Calculated properties

compound & space group & system & theory & remark & result \\
\hline
Sc4AlN5 & C2/m & +2% biaxial strain in the (010) plane, other dimensions held & PET-OMat-S (machine-learned potential) & - & energy relative to the unstrained structure 12.88 meV atom⁻¹; average in-plane stress (σ$_{xx}$ + σ$_{yy}$)/2 (tensile > 0) 9.021 GPa \\
IrRu$_4$ & Cm, no. 8 & [010] axis strained uniaxially by -3% & MACE-MPA-0 (machine-learned potential) & - & energy relative to the unstrained structure 26.05 meV atom⁻¹; uniaxial stress (+ tensile, − compressive) -20.23 GPa \\
Zn$_3$HgSe$_2$Te$_2$ & P3m1, no. 156 & -3% equibiaxial strain in (0001) & PBEsol+U & - & energy relative to the unstrained structure 14.65 meV atom⁻¹; average in-plane stress (σ$_{xx}$ + σ$_{yy}$)/2 (tensile > 0) -3.073 GPa \\
Fe6CoPdNi2 & P4mm & +1.5% uniaxial strain along [100] & PET-OMat-S (machine-learned potential) & - & energy relative to the unstrained structure 0.716 meV atom⁻¹; uniaxial stress (+ tensile, − compressive) 1.306 GPa \\
NiSi$_3$P$_4$ & I-42m, no. 121 & [110] axis strained uniaxially by +1.5% & PET-OMAD-S (machine-learned potential) & - & energy relative to the unstrained structure 1.349 meV atom⁻¹; uniaxial stress (+ tensile, − compressive) 1.773 GPa \\
CuPt$_2$Fe & Pmmm, no. 47 & [010] axis strained uniaxially by +1% & CHGNet 0.3.0 (machine-learned potential) & - & energy relative to the unstrained structure 0.174 meV atom⁻¹; uniaxial stress (+ tensile, − compressive) 0.393 GPa \\
ilmenite-type LiAsO$_3$ & R-3, no. 148 & -1.6% equibiaxial strain in (0001) & PET-OMAD-S (machine-learned potential) & - & energy relative to the unstrained structure 6.427 meV atom⁻¹; average in-plane stress (σ$_{xx}$ + σ$_{yy}$)/2 (tensile > 0) -6.727 GPa \\
MoTiS$_4$ & P-6m2, no. 187 & uniaxial [1-100] strain of +1.5%, laterally clamped & PBE+D3(BJ) & - & energy relative to the unstrained structure 2.065 meV atom⁻¹; uniaxial stress (+ tensile, − compressive) 2.798 GPa \\
SnCa$_2$TeO$_6$ & C2/m, no. 12 & +1.5% equibiaxial strain in (001) & SevenNet-l3i5 (machine-learned potential) & - & energy relative to the unstrained structure 3.616 meV atom⁻¹; average in-plane stress (σ$_{xx}$ + σ$_{yy}$)/2 (tensile > 0) 2.804 GPa \\
SnGeTe$_2$ & Cm, no. 8 & +1.5% equibiaxial strain in (001) & PBE & - & energy relative to the unstrained structure 2.049 meV atom⁻¹; average in-plane stress (σ$_{xx}$ + σ$_{yy}$)/2 (tensile > 0) 0.693 GPa \\
AlInCu$_2$O$_4$ & P-3m1, no. 164 & +0.8% equibiaxial strain in (0001) & SevenNet-0+D3(BJ) (machine-learned potential) & - & energy relative to the unstrained structure 0.946 meV atom⁻¹; average in-plane stress (σ$_{xx}$ + σ$_{yy}$)/2 (tensile > 0) 1.577 GPa \\
In$_2$AlScN$_4$ & P2/m, no. 10 & -2% equibiaxial strain in (001) & PBE & - & energy relative to the unstrained structure 12.48 meV atom⁻¹; average in-plane stress (σ$_{xx}$ + σ$_{yy}$)/2 (tensile > 0) -8.987 GPa \\
B3 ZnO & - & -1.5% equibiaxial strain in (111) & rigid-ion Morse (force field) & - & energy relative to the unstrained structure 4.297 meV atom⁻¹; average in-plane stress (σ$_{xx}$ + σ$_{yy}$)/2 (tensile > 0) -3.989 GPa \\
Ge$_3$Si & P-6m2, no. 187 & [0001] axis strained uniaxially by +1% & Tersoff (force field) & - & energy relative to the unstrained structure 1.075 meV atom⁻¹; uniaxial stress (+ tensile, − compressive) 1.565 GPa \\
rhombohedral Zn2HfSnO6 & R3 & ε_biax = -0.8% in the (10-10) plane & MACE-MPA-0 (machine-learned potential) & - & energy relative to the unstrained structure 1.134 meV atom⁻¹; average in-plane stress (σ$_{xx}$ + σ$_{yy}$)/2 (tensile > 0) -1.893 GPa \\
Pb$_4$SSe$_3$ & R-3m, no. 166 & [11-20] axis strained uniaxially by +2% & GFN1-xTB (tight binding) & - & energy relative to the unstrained structure 1.746 meV atom⁻¹; uniaxial stress (+ tensile, − compressive) 1.199 GPa \\
FeMnB$_8$ & P2/m, no. 10 & [001] axis strained uniaxially by -2% & PET-OMat-S (machine-learned potential) & - & energy relative to the unstrained structure 6.802 meV atom⁻¹; uniaxial stress (+ tensile, − compressive) -15.70 GPa \\
HfO2 & Pca21 & -1.6% uniaxial strain along [010] & PET-MAD-S 1.6+D3(BJ) (machine-learned potential) & - & energy relative to the unstrained structure 3.061 meV atom⁻¹; uniaxial stress (+ tensile, − compressive) -5.437 GPa \\
Cs$_4$SeS$_4$ & P-43m, no. 215 & +4.5% equibiaxial strain in (111) & PBEsol+D3(BJ) & - & energy relative to the unstrained structure 9.938 meV atom⁻¹; average in-plane stress (σ$_{xx}$ + σ$_{yy}$)/2 (tensile > 0) 0.901 GPa \\
PdPtV$_6$ & Pm-3, no. 200 & +1.5% (001) biaxial strain, out-of-plane dimension fixed & MACE-MPA-0 (machine-learned potential) & - & energy relative to the unstrained structure 7.561 meV atom⁻¹; average in-plane stress (σ$_{xx}$ + σ$_{yy}$)/2 (tensile > 0) 5.588 GPa \\
Sn$_2$V & Fddd, no. 70 & [010] axis strained uniaxially by +0.8% & PET-OMAD-S (machine-learned potential) & - & energy relative to the unstrained structure 0.500 meV atom⁻¹; uniaxial stress (+ tensile, − compressive) 1.038 GPa \\
ZnMgSe$_2$ & P4/mmm, no. 123 & sheared by +6.75% between the [110] and [001] axes & WC & - & energy relative to the unstrained structure 10.77 meV atom⁻¹; τ 2.549 GPa \\
Ni$_2$PtCo$_9$ & P4/mmm, no. 123 & +4.5% (001) biaxial strain, out-of-plane dimension fixed & EAM (force field) & - & energy relative to the unstrained structure 48.28 meV atom⁻¹; average in-plane stress (σ$_{xx}$ + σ$_{yy}$)/2 (tensile > 0) 13.66 GPa \\
ZnCr2O4 & I41/amd & +2.25% biaxial strain in the (001) plane & rigid-ion Morse (force field) & doubtful & energy relative to the unstrained structure 7.771 meV atom⁻¹; average in-plane stress (σ$_{xx}$ + σ$_{yy}$)/2 (tensile > 0) 5.184 GPa \\